Computed values

compound & space group & system & method & result \\
\hline
LuGa2AlS6 & R3 & +4.5% biaxial strain in the (0001) plane & GGA-PBEsol & a-axis lattice constant 6.538 Å; unit-cell parameter c 16.31 Å; density ρ 4.405 g/cm3; nearest-neighbor distance averaged over all atoms 2.440 Å; minimum first-shell distance around Lu 2.671 Å; distance from Lu to its farthest first-shell neighbor 2.693 Å \\
Ga$_{2}$AlAs$_{3}$ & Imm2, No. 44 & +2% biaxial strain in the (001) plane, other dimensions held & GGA-PBEsol & nearest-neighbor distance averaged over all atoms 2.484 Å; minimum first-shell distance around Al 2.486 Å; distance from Al to its farthest first-shell neighbor 2.491 Å \\
ScGa$_{2}$AlO$_{6}$ & Cm, No. 8 & - & GGA-PBE & calculated band gap E$_{g}$ 3.3 eV \\
CdMnSe$_{2}$ & Cm, No. 8 & +0.75% uniaxial strain along [001] & GGA-PBEsol & volume 26 Å3/atom \\